DFT results

Calculations on Al5Ga2N6O2Rb (No. 36) with r²SCAN+rVV10 yield a net magnetic moment μ of 0.0 Bohr magnetons per atom.
Calculations on Ni2Pt9CuZn3Al (Pmmm) with DFT (r2SCAN) yield a cell volume per atom of 14 Å^3/atom.
Calculations on BeCoNiSi (No. 129) with DFT (r2SCAN) yield a maximum on-site magnetic moment of 0.71 μ_B, a magnetization of 0.22 T, an absolute DOS spin polarization at E_F of 27 % and an energy by which FM order is favored over the best competing order of 27.5 meV per magnetic atom.
Calculations on GeRhSc (No. 62) with DFT (r2SCAN) yield a bulk elastic modulus of 147 GPa.
Calculations on Pa4ZrN5 (I4/m) with DFT-PBEsol yield a cell volume per atom of 14 Å^3/atom.
With r²SCAN+U, we obtain for Mg3O5V2 (No. 12) a G of 123 GPa and an elastic modulus (E) of 298 GPa.
With r²SCAN+rVV10, we obtain for AlGaS3 (No. 36) an interlayer sliding barrier of 3.61 meV/Å^2.
With DFT (r2SCAN), we obtain for KO6RbTa2 (No. 225) a density of 7.49 g/cc, a signed distance to the hull of all other phases (positive above) of 14 meV/atom and a cohesive energy of 6.33 eV atom⁻¹.